Simulation summary

According to r²SCAN ΔSCF on r²SCAN+rVV10 geometries, an O atom (bonded to C, and to Si of the surface) of intact adsorbed acetylacetone (enol) on unpassivated silicon (100) in the p(2×2) tilted-dimer structure (adsorbed at an areal density of 0.85/nm²) (remark: at best metastable, as a reacted form is lower) has an E_B(O 1s) (adsorbate-free surface E_vac = 0, calibrated to one experimental line) of 536.96 eV.

According to scalar-relativistic ωB97M-V, a single gas-phase pair of neutral Kr and Pb atoms (lowest state found, E(AB) − E(A) − E(B)) (remark: not checked against measurements; lacks spin-orbit coupling, which matters here) has an interaction energy ΔE_int at 1.8 Å of 13.55 eV, an interaction energy ΔE_int at 2 Å of 6.651 eV, an interaction energy ΔE_int at 2.2 Å of 3.193 eV, an interaction energy ΔE_int at 2.4 Å of 1.460 eV, an interaction energy ΔE_int at 2.6 Å of 0.605 eV and an interaction energy ΔE_int at 2.8 Å of 0.198 eV.

According to CCSD(T)//PBE0-D3(BJ), the gas-phase reaction SiMe3(NEt2) + HF → SiMe3F + HNEt2 (remark: not checked against measurements; the barrier from the reactants' complex may be much higher) has a Δ‡H (one step, 298 K, from separated reactants) of 20.5 kJ mol⁻¹.

According to DLPNO-CCSD(T)/CBS//B3LYP-D4 plus ωB97M-V/SMD solvation, F⁻-mediated splitting of Ge(SiH3)(OH)2-SiH3 (SiGe model cluster) at its Ge–Si bond under aqueous conditions (1 further explicit water, etchant at 1 mol/L, associative path) (remark: this method missed its lab check; with so few waters the separated reactants lie too high, so the etchant seems too reactive; ωB97M-V's barriers for Ge and SiGe are far above those from measured etch rates) has a Gibbs free energy barrier at 25 °C (largest rise from the reactants or any preceding minimum) of 94.6 kJ mol⁻¹ and a log10 of the Eyring rate constant per bond (s⁻¹) at 25 °C and 1 M etchant of -3.8.

According to DFT (r2SCAN), interstitial O in amorphous In-Zn-O with an In/Zn atomic ratio of 2/1 (charge -2, as an oxide ion, with O bonded to Zn at 1.97 Å, Zn at 2.06 Å, In at 2.17 Å, In at 2.19 Å) (remark: a learned potential made the glass) has a highest harmonic wavenumber of the defect with the host atoms frozen of 528 cm-1 and a net Bader charge of that oxygen atom of -1.30 e.

At the LAK on r²SCAN geometries level, an O atom (neighbours Ga at 1.85 Å (which has 3 O), Ga at 1.97 Å (5 O), Zn at 2.06 Å (4 O), Ga at 2.17 Å (5 O); 3.34 Å from the defect) at an O vacancy (charge +1; the missing O was bonded to 2 Ga and 2 Zn; nearest metals Ga at 1.8 Å, Zn at 2.1 Å, Ga at 2.4 Å, Zn at 2.5 Å and Ga at 3.4 Å) in amorphous Ga-Zn-O with Ga:Zn = 2:1 (remark: a learned potential made the glass; this form is never the stable one in HSE06) shows a s-orbital spin population in the atom's PAW sphere of 0.006 electrons and a spin-up minus spin-down p occupancy of the atom's PAW sphere of 0.053 electrons.

According to B2GP-PLYP-D3(BJ)//ωB97X-D3(BJ), the formation of the SiO(OH)⁺/OH⁻ ion pair in electron collisions with free SiO(OH)2 molecules (remark: not checked against measurements) has a thermochemical threshold E_th(0 K) of 12.70 eV.

According to RPBE at r²SCAN's lattice, the C_i–C_Si center in 4H-SiC (4H polytype, charge -1, Cs symmetry, local vibrational mode: the highest of 2, shared by the defect's C and C) has an ω_harm of 1316 cm-1.